{"compound": "PbGe₁₃O₂₈", "space_group": "No. 65", "method": "HSE06", "calculated electronic band gap [eV]": 3.01}
{"compound": "boron compound B(C(F)F)Cl₂ at 100°C", "method": "Our DFT code (PBE-D3)", "transition-state energy on oxide [eV]": 0.00, "ΔEr on the oxide surface [eV]": -0.59, "decimal logarithm of the selectivity in favour of oxide": -3.96}
{"compound": "PdTl", "space_group": "Pm-3m", "system": "(221) surface", "method": "r²SCAN+rVV10", "surface energy γ [J/m²]": 0.91}
{"compound": "ErLuCl₆(011̄2)", "space_group": "No. 148", "method": "r²SCAN+rVV10", "non-dissociative H₂O adsorption energy E_ads with the chosen functional [eV]": -1.52}
{"compound": "UGaSi", "space_group": "Imma", "method": "r2SCAN", "energy above the lowest-energy combination of other phases [meV/atom]": -23, "electronic density of states at the Fermi level N(EF) [per eV per atom]": 0.51}
{"compound": "chalcopyrite MgSiP2", "space_group": "I-42d", "method": "HSE06", "calculated electronic band gap [eV]": 2.00, "lab value": "band gap 2.03 eV (chalcopyrite, 298 K, pseudodirect, E perpendicular to c, photoconductivity)"}
{"compound": "Sr₂PtI₂", "space_group": "No. 164", "method": "rev-vdW-DF2", "calculated Eg^dir [eV]": 1.83}
{"compound": "NaBiF₄", "space_group": "No. 123", "system": "V_F× defect", "method": "r2SCAN", "E_vac (most electronegative element) [eV]": 5.20, "change in total supercell magnetisation on introducing a vacancy [μB]": 1}
{"compound": "K₂NaScBr₆", "space_group": "No. 146", "method": "HSE06", "calculated Eg^dir [eV]": 4.75}
{"compound": "Ba₂AcNbO₆", "space_group": "No. 148", "method": "r2SCAN", "total magnetic moment per atom [μ_B/atom]": 0.00}
{"compound": "beryllium-doped GaAs with a dopant concentration of 10^19.09 cm⁻³, annealed at 550 °C after growth at 720 °C, an anion share of 0.53 and a hydrogen partial pressure of 10^−1 bar", "method": "VASP (PBEsol)", "decimal logarithm of the hole number density per cubic centimetre": 19.09, "acceptor level EA [eV]": 0.0202, "log10(compensating charge concentration [cm^-3])": 13.24, "solute supersaturation Δμ [eV]": -0.708}
{"compound": "NaN3", "space_group": "Cmce", "system": "(100) surface", "method": "r²SCAN+rVV10", "VBM depth below vacuum [eV]": 5.59}
{"compound": "LaCoSb₂", "space_group": "No. 129", "method": "r²SCAN+rVV10", "volume [Å³ per atom]": 24.4}
{"compound": "SrOsO5", "space_group": "Pbcm", "method": "HSE06", "calculated Eg^dir [eV]": 2.61}
{"compound": "Cs₂TiO₃", "space_group": "No. 63", "method": "HSE06", "calculated Eg^dir [eV]": 5.14}
{"compound": "ScInS₂(0001)", "space_group": "No. 194", "system": "same orientation, cut at a different position", "method": "r²SCAN+rVV10", "remark": "may be polar", "surface energy γ [J/m²]": 0.72}